DFT results

Si-I, indium–iron complex (In_Si–Fe_i), charge +1, spin 2, about Cs symmetry, nucleus: Si with 4 Si at 2.36 to 2.41 Å and 1 Fe at 2.83 Å, 2.83 Å from the atom with the most spin by PBEsol on HSE06 geometries (remark: another electronic state than HSE06's; not a gapped ground state in this method; the isotropic part lacks core polarization) -> ²⁹Si a_iso -3.19 MHz, anisotropic ²⁹Si hyperfine constant b (A∥ = a + 2b) 0.12 MHz